* Mg9Ca2Sr (#166): r2SCAN states at the Fermi level 0.61 per eV per atom
* Ga2MnTi3C2 (#156): r2SCAN states at the Fermi level 0.56 per eV per atom
* Al3Au2IrTiHf2 (#38): r2SCAN states at the Fermi level 0.49 per eV per atom
* Bi2SnAu3 (#63): r2SCAN+rVV10 states at the Fermi level 0.39 per eV per atom
* RhLaAs (#109): r2SCAN states at the Fermi level 0.49 per eV per atom
* NbVPd (P-1): r2SCAN states at the Fermi level 0.87 per eV per atom
* Ni5Al2Si (Pbam): r2SCAN states at the Fermi level 0.60 per eV per atom
* GaScY (#189): r2SCAN states at the Fermi level 0.53 per eV per atom